RPBE on r2SCAN+rVV10 geometries gives a short-circuited SrVO3(001)/HfO2(001)/SrVO3(001) capacitor with a polar Pca2_1 film and VO2-terminated electrodes (8 cation planes thick, cubic perovskite SrVO3 strained to fit the film, abrupt single-domain model, polarization counted from cubic fluorite) (remark: the same calculation in r2SCAN+rVV10 missed its lab check; the electrode is strained by up to 7.2%; an electrode reconstructed; sensitive to spin; includes any change in the interface's bonding) an n-type SBH difference between polarization states (away from minus toward the electrode) of -0.83 eV.
PBEsol on r2SCAN+rVV10 geometries predicts that (0001)-oriented wurtzite AlN between shorted (111)-oriented chromium electrodes (8 cation planes thick, bcc Cr strained to fit the film, abrupt single-domain model) (remark: the same calculation in r2SCAN+rVV10 missed its lab check; an electrode reconstructed; includes any change in the interface's bonding) has an n-type SBH difference between polarization states (away from minus toward the electrode) of -0.40 eV.
r2SCAN+rVV10 gives a short-circuited Mo(110)/Hf0.5Zr0.5O2(001)/Mo(110) capacitor with a polar Pca2_1 film (8 cation planes thick, ordered alloy, bcc Mo strained to fit the film, abrupt single-domain model, polarization counted from cubic fluorite, with Hf in place of all the outermost cations at its top interface, at the bottom electrode) (remark: this method missed its lab check; includes any change in the interface's bonding) an n-type SBH difference between polarization states (away from minus toward the electrode) of -0.07 eV and a λ_eff of -0.006 Å.
TASK on r2SCAN+rVV10 geometries gives (0001)-oriented wurtzite Al0.67Sc0.33N between shorted (111)-oriented platinum electrodes (8 cation planes thick, ordered alloy with zigzag chains of the rarer cation, fcc Pt strained to fit the film, abrupt single-domain model, with Al in place of the metal of the electrode's first plane at its top interface, at the bottom electrode) (remark: the same calculation in r2SCAN+rVV10 missed its lab check; an electrode reconstructed; includes any change in the interface's bonding) an n-type SBH difference between polarization states (away from minus toward the electrode) of -0.46 eV.